Calculated properties

monoclinic Mg₂ZnO₃ (space group #10), Zn-site Li, site fraction 1/8 by DFT (PBEsol) → substitution energy 0.07 eV
SnHfGeSiO8 (space group P2) by DFT (PBE) → bulk modulus 210 GPa
trigonal VS₂ (vanadium(IV) sulfide) (space group #164), two-dimensional structure, 3-layer stack by PBE+D3(BJ) → cleavage energy 0.64 J/m2
trigonal InGa₃TeSe₃ (space group #156), (0001) biaxial strain ε∥ = -0.75%, ordered-cell indexing by PBE0 → computed widest gap near the Fermi level 1.983 eV, computed gap between filled and empty levels 1.983 eV
Ge2PBr, neutral Ge vacancy (5-fold site) in a sheet, under +2% of biaxial strain in its plane, 32-atom cell by DFT (PBEsol) (remark: doubtful) → ionization potential 5.41 eV
monoclinic SiS₂ (silicon(IV) sulfide) (space group #14), two-dimensional structure, 1-layer-thick film by PBE+D3 → cleavage energy 0.29 J/m2
orthorhombic Mg₅ZnO₆ (space group #65), Mg-site Au (site 3 of 3), site fraction 1/20 by PW91 (remark: doubtful: it includes the strain energy of another functional's geometry) → substitution energy 7.75 eV
CdSb2 (space group Pna21), (100) surface, 5.7 Å film by r2SCAN meta-GGA → ionization potential 4.76 eV
HfTaNb2N4 (space group P3m1), S substituting for N (next to 3 Hf and 3 Nb), 1 in 16 by MACE-MPA-0 (machine-learned potential) → substitution energy 2.85 eV
stishovite (silicon(IV) oxide) (space group #136), (001) slab, film 16.2 angstroms in thickness by PBE+D3(BJ) (remark: doubtful: it includes the strain energy of another functional's geometry) → surface energy 3.04 J/m2 [observed: SiO2 (phase not stated): mean surface energy = 0.2577 J/m² (powder, filler surface in air, sum of dispersion and polar components, gravimetric wetting measurement)]
Ru3Rh (space group Cmcm), (001) surface, 8.6 Å film by DFT (PBEsol) (remark: doubtful: it includes the strain energy of another functional's geometry) → surface energy 2.86 J/m2
skippenite (Bi₂Se₂Te) by PET-MAD-S 1.6+D3(BJ) (machine-learned potential) → formation energy -0.37 eV/atom [observed: formation enthalpy = -128 kJ/mol]